{"compound": "Mn2Fe2N", "space_group": "Cmmm, #65", "method": "DFT-PBE", "energy of formation [eV per atom]": -0.06}
{"compound": "Ti2SnO", "space_group": "Cmmm", "method": "RPBE", "remark": "doubtful: it includes the strain energy of another functional's geometry", "energy of formation [eV per atom]": -1.04}
{"compound": "MnFePtNi", "space_group": "P4mm", "method": "DFT-PBE", "remark": "not the ground state", "energy of formation [eV per atom]": -0.07}
{"compound": "RbSrInP2", "space_group": "P-4m2, #115", "method": "DFT-PBEsol", "energy of formation [eV per atom]": -0.43}
{"compound": "GeO2", "space_group": "P42/nmc, #137", "method": "optB86b-vdW", "remark": "doubtful: it includes the strain energy of another functional's geometry", "energy of formation [eV per atom]": -1.66, "measured": "GeO2 (phase not stated): formation enthalpy = -580 kJ/mol (298 K)"}
{"compound": "Ag2MgC2O6", "space_group": "R-3, #148", "method": "MACE-MPA-0 (machine-learned potential)", "energy of formation [eV per atom]": -1.46}
{"compound": "cubic perovskite GeTiO3", "method": "DFT-PBEsol", "energy of formation [eV per atom]": -2.10}
{"compound": "CuGaO2", "space_group": "P3m1, #156", "method": "DFT (LDA)", "energy of formation [eV per atom]": -1.30}